DFT results

* a-InGaZnO4 (cooling rate 270 K/ps), O atom (bonded to 1 In, 2 Ga and 1 Zn at 1.87 to 2.32 Å), defect-free, quenched sample 6: HSE06 on r2SCAN geometries (remark: such values missed their lab check; a learned potential made the glass) C_Q(¹⁷O) -3.70 MHz